Computed values

WSSe/WSSe bilayer whose lower layer has its Se side up and upper layer its Se side down (S-W-Se then Se-W-S from the bottom), sliding from AbA BcB to AbA CaC, under a normal load of 8 GPa, stacking sequence read from the bottom, uppercase = anion; LDA (remark: not checked against measurements); fixed lattice constant (a = a$_{monolayer}$) 3.191 Å; change in the potential step ΔV = V(vacuum above) − V(vacuum below) 246.3 mV; half the magnitude of the change in 2D out-of-plane polarization on switching 1.090 pC/m; interlayer slip barrier 67.45 meV per unit cell; sliding barrier per area ΔE/A 7.649 meV/Å²; theoretical shear strength for interlayer slip 2083 MPa
antiparallel bilayer of CdI$_{2}$-structured ZnBr$_{2}$ translating from AbC AcB to AbC BaC stacking, atomic planes listed from the bottom, A/B/C for anions and a/b/c for cations; LDA (remark: not checked against measurements); fixed lattice constant (a = a$_{monolayer}$) 3.654 Å; change in the potential step ΔV = V(vacuum above) − V(vacuum below) -14.4 mV; half the magnitude of the change in 2D out-of-plane polarization on switching 0.064 pC/m; interlayer slip barrier 10.33 meV per unit cell; sliding barrier per area ΔE/A 0.893 meV/Å²; theoretical shear strength for interlayer slip 215 MPa
an α-In2Se3-type monolayer of AlInTe3 (Te-Al-Te-In-Te from the bottom), relaxed from a polar start, fourfold metal below and sixfold above; LDA (remark: not checked against measurements; another form is lower than the polar one); unit-cell parameter 4.174 Å; thickness between the outermost atomic planes 7.02 Å; height of the central anion layer above the metals' mean position 0.358 Å; 2D electric polarization along the upward surface normal -9.07 pC/m; electrostatic potential step ΔV (upper minus lower vacuum) -1.025 V
a parallel bilayer of GaS sliding from AbbA BccB to AbbA CaaC stacking, at -2% biaxial strain, sites lettered from the bottom, anions in capitals; LDA (remark: not checked against measurements); a (fixed at the monolayer value for the given strain) 3.462 Å; change in the potential step ΔV = V(vacuum above) − V(vacuum below) 49.8 mV; half the magnitude of the change in 2D out-of-plane polarization on switching 0.220 pC/m; interlayer slip barrier 11.55 meV per unit cell; sliding barrier per area ΔE/A 1.113 meV/Å²; theoretical shear strength for interlayer slip 283 MPa
a bilayer of GaSe-type Ga2SeTe (Te-Ga-Ga-Se from the bottom) on SnSe2 sliding from AbC AbbA to AbC BccB stacking, sites lettered from the bottom, anions in capitals, strained to a common lattice; optB86b-vdW (remark: not checked against measurements); unit-cell parameter 3.883 Å
3-layer stack of α-In2Se3-type Ga2Se3 (fourfold side down) in AbBcA BaAcB AbBcA stacking, atomic planes listed from the bottom, A/B/C for anions and a/b/c for cations; optB86b-vdW (remark: not checked against measurements); fixed lattice constant (a = a$_{monolayer}$) 3.800 Å
a bilayer of α-In2Se3-type Al2Se3 (fourfold side up) on α-In2Se3-type Al2Se3 (fourfold side down) sliding from AbBcA BcAaB to AbBcA CaBbC stacking, sites lettered from the bottom, anions in capitals; rev-vdW-DF2 (remark: not checked against measurements); fixed lattice constant (a = a$_{monolayer}$) 3.765 Å
parallel-stacked InS bilayer (GaSe structure) along the AbbA BccB → AbbA CaaC sliding path, atomic planes listed from the bottom, A/B/C for anions and a/b/c for cations; optB86b-vdW (remark: not checked against measurements); fixed lattice constant (a = a$_{monolayer}$) 3.868 Å; change in the potential step ΔV = V(vacuum above) − V(vacuum below) -18.0 mV; half the magnitude of the change in 2D out-of-plane polarization on switching 0.080 pC/m; theoretical shear strength for interlayer slip 350 MPa; single-layer 2D elastic constant C$_{11}$ 60.1 N/m; single-layer 2D elastic constant C$_{12}$ 17.3 N/m
In$_{2}$SSe$_{2}$ quintuple layer of α-In$_{2}$Se$_{3}$ type (Se-In-S-In-Se from the top), polar start, lower cation fourfold and upper cation sixfold coordinated, relaxed; r²SCAN+rVV10; unit-cell parameter 3.990 Å
MoSSe/MoSSe bilayer whose lower layer has its Se side up and upper layer its Se side down (S-Mo-Se then Se-Mo-S from the bottom), sliding from AbA BcB to AbA CaC, under a normal load of 8 GPa, stacking sequence read from the bottom, uppercase = anion; r²SCAN+rVV10 (remark: not checked against measurements); fixed lattice constant (a = a$_{monolayer}$) 3.236 Å; magnitude of ΔV across a lone MoSSe layer on this lattice 0.741 V; change in the potential step ΔV = V(vacuum above) − V(vacuum below) 211.2 mV; half the magnitude of the change in 2D out-of-plane polarization on switching 0.935 pC/m; interlayer slip barrier 56.45 meV per unit cell; sliding barrier per area ΔE/A 6.227 meV/Å²
bilayer MgCl$_{2}$ (parallel stacking) sliding AbC AbC to AbC BcA, atomic planes listed from the bottom, A/B/C for anions and a/b/c for cations; r²SCAN+rVV10; fixed lattice constant (a = a$_{monolayer}$) 3.613 Å
a bilayer of α-In2Se3-type Ga2Te3 (fourfold side up) on α-In2Se3-type Ga2Te3 (fourfold side down) sliding from AbBcA BcAaB to AbBcA CaBbC stacking, sites lettered from the bottom, anions in capitals; rev-vdW-DF2 (remark: not checked against measurements; a layer's own planes slip at some shifts, so it may keep its form only by symmetry); fixed lattice constant (a = a$_{monolayer}$) 4.119 Å
bilayer In$_{2}$S$_{3}$ in the α-In$_{2}$Se$_{3}$ structure, fourfold sides facing inward, on the sliding path from AcBbA BcCaB to AcBbA CaAbC stacking, biaxially strained by +2%, stacking written from the bottom layer up, anion sites capitalized; rev-vdW-DF2 (remark: not checked against measurements; a layer's own planes slip at some shifts, so it may keep its form only by symmetry); a (fixed at the monolayer value for the given strain) 3.968 Å; change in the potential step ΔV = V(vacuum above) − V(vacuum below) -59.2 mV; half the magnitude of the change in 2D out-of-plane polarization on switching 0.262 pC/m; theoretical shear strength for interlayer slip 378 MPa
a bilayer of SnSSe (S-Sn-Se from the bottom) on HfSe2 sliding from AbC AbC to AbC BcA stacking, sites lettered from the bottom, anions in capitals, strained to a common lattice; rev-vdW-DF2 (remark: not checked against measurements); unit-cell parameter 3.746 Å; change in the potential step ΔV = V(vacuum above) − V(vacuum below) 0.7 mV; half the magnitude of the change in 2D out-of-plane polarization on switching 0.003 pC/m